{"formula": "orthorhombic Pd2SnBi2", "sg": "Pnma, #62", "xc": "r2SCAN+rVV10", "heat of formation [eV/atom]": -0.3}
{"formula": "orthorhombic MnAlF7", "sg": "Imma, #74", "xc": "r2SCAN meta-GGA", "heat of formation [eV/atom]": -3.1}
{"formula": "Ge2MoO7", "sg": "Cmmm", "xc": "r2SCAN+rVV10", "heat of formation [eV/atom]": -1.8}
{"formula": "hexagonal Ge3WN6", "sg": "P-6m2, #187", "xc": "r2SCAN meta-GGA", "heat of formation [eV/atom]": -0.2}
{"formula": "Sr2ZrSe4", "sg": "Cmmm", "xc": "r2SCAN meta-GGA", "heat of formation [eV/atom]": -2.0}
{"formula": "monoclinic Sr4ZnN3", "sg": "C2/m, #12", "case": "NM calculation", "xc": "r2SCAN meta-GGA", "heat of formation [eV/atom]": -0.7}
{"formula": "orthorhombic AuAl", "sg": "P2_12_12_1, #19", "xc": "r2SCAN meta-GGA", "heat of formation [eV/atom]": -0.4, "experiment": "AuAl (phase not stated): formation enthalpy -18.5 kcal/mol (298 K)"}
{"formula": "monoclinic Ge3Se7", "sg": "Cc, #9", "xc": "r2SCAN+rVV10", "heat of formation [eV/atom]": -0.3}
{"formula": "triclinic MoB2O6", "sg": "P1, #1", "xc": "r2SCAN meta-GGA", "heat of formation [eV/atom]": -2.3}
{"formula": "rhombohedral Y2NbS5", "sg": "R-3m, #166", "xc": "r2SCAN+rVV10", "heat of formation [eV/atom]": -1.7}
{"formula": "orthorhombic Mo3Mn6InSi2", "sg": "Immm, #71", "case": "NM calculation", "xc": "r2SCAN meta-GGA", "heat of formation [eV/atom]": 0.1}
{"formula": "triclinic Nb2MoO6", "sg": "P-1, #2", "xc": "r2SCAN meta-GGA", "heat of formation [eV/atom]": -2.5}
{"formula": "triclinic Ag2InSbO6", "sg": "P-1, #2", "xc": "r2SCAN+rVV10", "heat of formation [eV/atom]": -1.1}
{"formula": "MgBeSiC2", "sg": "P3m1", "xc": "r2SCAN meta-GGA", "heat of formation [eV/atom]": -0.1}
{"formula": "rhombohedral MoMn4Fe3", "sg": "R-3m, #166", "xc": "r2SCAN meta-GGA", "heat of formation [eV/atom]": 0.2}
{"formula": "monoclinic AsTeO4Br", "sg": "P2_1, #4", "xc": "r2SCAN+rVV10", "heat of formation [eV/atom]": -1.1}